1. Rb2LiAlF6 in P63mc: HSE06 theoretical direct band gap 9.94 eV
2. LiAgF6 in R-3, No. 148: LDA density 4.39 g/cm^3
3. Tl3LaTe3 in R3c, No. 161: r²SCAN+rVV10 net magnetization 0.00 μB per atom
4. BaIrAl4Si2 in P4/mmm, No. 123: PBE E_f -0.54 eV per atom
5. NaCl3 in Pnma, No. 62: r²SCAN E_f -1.03 eV per atom
6. CuMn2F6 in Pbcn, No. 60: r²SCAN+U density 4.34 g/cm^3, E_hull (compound itself excluded from the hull) 21 meV atom⁻¹
7. Sr2TcO4 in I4/mmm, No. 139: r²SCAN linear response, mean field T_N^MFA (linear response) 1060 K
8. OsPS in P2_1/c, No. 14: r²SCAN shear modulus of elasticity 145.5 GPa, Young's modulus (Y) 353 GPa